{"formula": "acetic acid adsorbed on fluorinated anatase TiO2(001), with 4.7 terminal F per nm²", "case": "coverage 0.78 per nm², intact", "xc": "RPBE-D3//r²SCAN+rVV10", "remark": "not checked against measurements; the real surface's reconstruction is left out", "ΔE_ads (negative means binding) [eV]": -0.87}
{"formula": "4H-silicon carbide", "case": "Rh substituting for C, 4H phase, Rh displaced from the quasi-cubic C site on relaxation, -1 charge state, 1×10²⁰ defects per cm³, without phonon-electron scattering, isotropic average", "xc": "PBEsol (partly with r²SCAN force constants) + T-matrix and Boltzmann transport", "remark": "the same calculation in r2SCAN missed its lab check on dopants that give free carriers; the defect's scattering is probably a little low; from a small supercell, whose images affect the defect strongly", "reduction in lattice thermal conductivity at 300 K [%]": 69, "defect-induced thermal resistivity at 300 K [m K/kW]": 5.2}
{"formula": "germanium", "case": "Al on a lattice site complexed with interstitial Li, lowest formation energy configuration for each q", "xc": "DFT (r2SCAN)", "lowest eigenvalue of the elastic dipole tensor in charge state 0 (positive for lattice expansion) [eV]": 3.6, "P_2 (q = 0), elastic dipole tensor eigenvalue with P_1 ≤ P_2 ≤ P_3 (positive for expansion) [eV]": 3.6, "largest principal value of the elastic dipole tensor in charge state 0 (positive for lattice expansion) [eV]": 5.1}
{"formula": "freestanding anatase (I41/amd) TiO2 (101) slab with 6 cation layers", "case": "dopants in the second cation layer: 1 Hf for Ti in a bare 2×1 cell of 39 Å²", "xc": "one-shot HSE06 on r²SCAN+rVV10 orbitals and geometries", "remark": "the same calculation in r2SCAN+rVV10 missed its lab check", "segregation energy from the film's middle (negative if favorable) [eV per Hf]": -0.048}
{"formula": "(101)-oriented alpha-cristobalite SiO2 with 4.9 Q3 Si-OH surface sites per nm²", "case": "band of the O-H stretch of OH bonded to Hf and In (mixed with the O-H stretch of OH bonded to Hf; one mode per cell) at the reacting site after the step Hf-O-H* + InMe3 → Hf-O-InMe2* + CH4 (earlier: HfCl4 binds at O-H and loses Cl as HCl, then H2O replaces the grafted group's Cl with OH, releasing HCl (three times)), cell area 1.6 nm²", "xc": "r²SCAN+rVV10", "remark": "such values missed their lab check in r2SCAN+rVV10; the product may have lower forms", "harmonic vibrational wavenumber ν̃ [cm^-1]": 3854, "anharmonic frequency (Morse estimate) [cm^-1]": 3668, "harmonic frequency of the deuterated isotopologue (D replacing H) [cm^-1]": 2807}
{"formula": "R-type MoSi2N4 bilayer with AbBcBbA BcCaCcB stacking", "case": "under +2% biaxial strain, stacking listed bottom to top, anions in uppercase", "xc": "rev-vdW-DF2 with spin-orbit coupling", "remark": "not checked against measurements", "mean on-site electrostatic potential of the top layer with respect to that of the bottom layer [mV]": 165.9}
{"formula": "hydroxylated HfO2(001) of the monoclinic phase, with 7.6 bridging OH groups per nm²", "case": "reaction O-H* + SiH3(NiPr2) → O-SiH3* + HNiPr2 (first ligand exchange), 1.06 nm² supercell", "xc": "RPBE//r²SCAN+rVV10", "remark": "not checked against measurements; other bonds change too", "reaction energy with reactants and products at infinite separation [eV]": -0.41, "reaction energy from isolated reactants to adsorbed products (before desorption) [eV]": 0.16, "desorption energy of the gaseous byproduct [eV]": -0.56}
{"formula": "a-In-Zn-O (cation ratio In:Zn = 2:1)", "case": "O atom (bonded to 2 In and 2 Zn; 3.17 Å from the defect) at interstitial H (charge -1; as a hydroxyl; nearest metals Zn at 2.4 Å, Zn at 2.5 Å, In at 2.7 Å, In at 2.8 Å and In at 3.0 Å)", "xc": "DFT (r2SCAN)", "remark": "such values missed their lab check; a learned potential made the glass; metals trap two of the electrons, and in HSE06 such forms are almost never as stable as charge +1; includes a lasting rearrangement of the glass", "electric quadrupole coupling constant C_Q of the O-17 nucleus [MHz]": 2.18, "η_Q": 0.29}
{"formula": "gallium nitride", "case": "Mn substituting for Ga complexed with a vacant Ga site, charge +1, spin 2, about C1 symmetry, nucleus: N with 3 Ga at 1.93 Å, 3.89 Å from the atom with the most spin", "xc": "PBEsol on HSE06 geometries", "remark": "a state with opposed spins is lower; the ground state is unsure", "a_iso(¹⁴N) [MHz]": 6.11, "¹⁴N anisotropic hyperfine constant b (A∥ = a + 2b) [MHz]": 7.20, "e²Qq/h (¹⁴N) [MHz]": 2.46, "Voronoi spin population of the atom [electrons]": 0.641}
{"formula": "zinc blende Ge0.5Si0.5", "case": "Ag substituting for Ge, modeled as ordered, charge state q = -1, no phonon scattering by electrons or holes", "xc": "HSE06 (partly with r²SCAN force constants) + T-matrix and Boltzmann transport", "remark": "the same calculation in r2SCAN missed its lab check on dopants that give free carriers; rough, as it's largely extrapolated to long waves; rough, as its electronic state depends on the k-points; the real, disordered material conducts heat much less well; the force constants are rough", "phononic thermal conductivity at 300 K with 1 × 10²¹ defects per cubic centimetre [W m-1 K-1]": 9.60}
{"formula": "NH2/H-terminated Si(100)-(2×1) (one of each per dimer, all NH2 on the same side of the dimer row)", "case": "O atom (in O2Ru; bonded to Ru, and to Si of the surface) of reacted RuO4 (split into ORu (on Si) and 3 × O (on Si)), surface coverage 0.85 nm⁻²", "xc": "r²SCAN ΔSCF on r²SCAN+rVV10 geometries", "remark": "its lab check passed, but had no case like this; other products may be lower", "binding energy E_b of the oxygen 1s level with respect to the vacuum level of the surface without adsorbates (calibrated to one measured line) [eV]": 533.63}
{"formula": "third transition state in the aqueous cleavage of the Si-C bond of SiF3-CH=CH2 (a cluster model of a low-k film, as made or after a plasma) by OH⁻", "case": "3 further explicit waters, etchant at 1 mol/L, associative path; at this point: Si-C breaks and H transfer", "xc": "B3LYP-D4/C-PCM", "Si–C distance to the leaving group [Å]": 2.176, "magnitude of the imaginary vibrational frequency [cm^-1]": 1389}